DFT results

Within PBE, the intermetallic Fe3CoNi2(110) surface (No. 47) (d_slab = 8.2 Å) is found to have a surface energy of 2.15 J/m².

the rutile hafnium(IV) oxide(001) surface (d_slab = 11.2 Å) was studied in MACE-MPA-0 (machine-learned potential), where its surface energy equals 1.95 J/m².